Computed values

Formula & Case & Functional & Remark & Number of contacts per unit area between film O and electrode N atoms [per nm²] & Minimum O(film)–N(electrode) interatomic distance d$_{min}$ [Å] & Mean contact distance between the film's oxygen and the electrode's nitrogen atoms [Å] & Number of contacts per unit area between film Hf and electrode N atoms [per nm²] & Minimum Hf(film)–N(electrode) interatomic distance d$_{min}$ [Å] & Mean contact distance between the film's hafnium and the electrode's nitrogen atoms [Å] \\
\hline
ferroelectric o-phase (Pca21) Hf$_{0.5}$Zr$_{0.5}$O$_2$ (111) layer between two grounded N-terminated MoN (0001) contacts & 6 cation planes thick, ordered alloy, NiAs-type MoN strained to fit the film, abrupt single-domain model, polarization counted from cubic fluorite, at the interface that the polarization points toward & r2SCAN+rVV10 & not checked against measurements; the electrode is strained by up to 5.4%; an electrode reconstructed & 4.4 & 1.35 & 1.36 & 4.4 & 2.26 & 2.30 \\